First-principles data

* Mn substituting Co at the coincidence heterointerface of B20-structure CoSi(001) with O-terminated α-quartz SiO2(0001), substituting on the most open Co site, one solute atom per 1.54 nm², matched at 8:7 surface cells, rotated by 0°, SiO2 strained by 2.9% and 1.8%: r²SCAN (remark: not checked against measurements; an idealized interface, with no sites tried inside the SiO2; the partner has distorted; r2SCAN probably overstates its magnetism; the host has moments that may be an artifact; the interface was relaxed in a higher electronic state) solute binding energy relative to a substitutional site in bulk CoSi, negative if bound -1.13 eV
* C substituting for Si at the coincidence interface of B20 CoSi(001) with Ta-terminated WC-type TaN(0001), one solute atom per 1.54 nm², matched at 8:21 surface cells, rotated by 0°, TaN strained by -0.5% and -1.5%: GGA-PBEsol (remark: not checked against measurements; an idealized interface, with no sites tried inside the TaN; the interface was relaxed in a higher electronic state; the solute relaxes over 1 Å off that site) energy of the solute at its most stable segregation site minus that on a substitutional site in bulk CoSi -2.42 eV
* carbon substituting for silicon at the coincidence interface of B20-structure CoSi(001) with body-centered cubic tantalum (110), substituting for Si 0.3 Å from the interface plane, one solute atom per 1.15 nm², matched at 6:15 surface cells, rotated by 1°, Ta strained by 2.7% and -3.2%: r²SCAN (remark: not checked against measurements; an idealized interface, with no sites tried inside the Ta; r2SCAN probably overstates its magnetism; a lower structure may exist; a lower, rearranged form isn't counted; may not be fully relaxed; the host has moments that may be an artifact; the interface was relaxed in a higher electronic state; the solute relaxes over 1 Å off that site) solute binding energy relative to a substitutional site in bulk CoSi, negative if bound -2.18 eV
* Si substituting for Co at the coincidence interface of B20 CoSi(001) with Ti(0001), substituting on the most compressed Co site, one antisite atom per 1.15 nm², matched at 6:15 surface cells, rotated by 0°, Ti strained by 3.4% and -0.5%: r²SCAN (remark: not checked against measurements; an idealized interface, with no sites tried inside the Ti; the partner has distorted; r2SCAN probably overstates its magnetism; a lower, rearranged form isn't counted; may not be fully relaxed; the host has moments that may be an artifact; the interface was relaxed in a higher electronic state) solute binding energy relative to a substitutional site in bulk CoSi, negative if bound -0.42 eV